DFT results

Crystal & Symmetry & Functional & Remark & Result \\
\hline
vanadium chromium silicide VCrSi$_{4}$ & No. 3 & r²SCAN & - & maximum atomic magnetic moment μ$_{max}$ 0.92 Bohr magnetons; volume magnetization μ$_{0M}$ 0.15 T; modulus of the electron spin polarization P(E$_{F}$) 71 %; energy of the lowest non-ferromagnetic order relative to the ferromagnetic state 9 meV per magnetic atom \\
lanthanum iridium oxide LaIrO$_{4}$ & No. 14 & r²SCAN & - & maximum atomic magnetic moment μ$_{max}$ 0.67 Bohr magnetons; volume magnetization μ$_{0M}$ 0.00 T; energy of the lowest non-ferromagnetic order relative to the ferromagnetic state -99 meV per magnetic atom \\
Zr2V3Ru & P63/mmc & r²SCAN & the magnetic order is undecided & maximum atomic magnetic moment μ$_{max}$ 0.39 Bohr magnetons; volume magnetization μ$_{0M}$ 0.00 T; modulus of the electron spin polarization P(E$_{F}$) 0.00 %; energy of the lowest non-ferromagnetic order relative to the ferromagnetic state 0.0 meV per magnetic atom \\
LuCrB4 & Pbam & r2SCAN+rVV10 & - & maximum atomic magnetic moment μ$_{max}$ 1.49 Bohr magnetons; volume magnetization μ$_{0M}$ 0.00 T; modulus of the electron spin polarization P(E$_{F}$) 0.00 %; energy of the lowest non-ferromagnetic order relative to the ferromagnetic state -188 meV per magnetic atom \\
magnesium iron palladium oxide MgFe$_{2}$PdO$_{6}$ & No. 146 & r2SCAN+U & - & maximum atomic magnetic moment μ$_{max}$ 3.92 Bohr magnetons; volume magnetization μ$_{0M}$ 0.00 T; energy of the lowest non-ferromagnetic order relative to the ferromagnetic state -19 meV per magnetic atom \\
lanthanum scandium tungsten oxide La$_{17}$Sc$_{6}$WO$_{36}$ & No. 1 & HSE & the magnetic order is undecided & maximum atomic magnetic moment μ$_{max}$ 1.47 Bohr magnetons; volume magnetization μ$_{0M}$ 0.04 T \\
yttrium iridium oxide Y$_{6}$IrO$_{12}$ & No. 148 & r²SCAN & - & maximum atomic magnetic moment μ$_{max}$ 1.22 Bohr magnetons; volume magnetization μ$_{0M}$ 0.00 T; energy of the lowest non-ferromagnetic order relative to the ferromagnetic state -2 meV per magnetic atom \\
Cs3Au & C2/m & r²SCAN & - & maximum atomic magnetic moment μ$_{max}$ 0.02 Bohr magnetons; volume magnetization μ$_{0M}$ 0.00 T; modulus of the electron spin polarization P(E$_{F}$) 0.00 % \\